Within DFT-r2SCAN, the (100) facet of Y2InSn2 in P4/mbm, No. 127 (slab thickness = 11.6 Å) is found to have a WF of 3.4 eV.
Within AM05, the (110) surface of Ba2ZnIn in Fm-3m (14.5 Å film) is found to have a mean density of states in a window of roughly ±0.2 eV centred on E_F of 0.856 states/eV per atom.
Within DFT-PBEsol, ordered ZrZnGa0.5Al0.5 in P-6m2, No. 187 is found to have a lowest zone-centre optic mode frequency (negative when imaginary) of 63.46 cm^-1.
The (100) facet of ReGa3 in P42/mnm, No. 136 (slab thickness = 16.2 Å) was studied in DFT-PBEsol, where its avg. NN distance r_NN equals 2.490 Å, its slab thickness between the outermost nuclei equals 15.03 Å and its min. internuclear distance equals 2.332 Å.